{"formula": "NiRhBi4", "sg": "P2/m", "case": "(110) surface, sites: 2", "xc": "the study of adsorption in the RPA (on RPBE's orbitals and structures)", "energy of OH on one atom less that at its best other site, in the RPA [eV]": 0.21}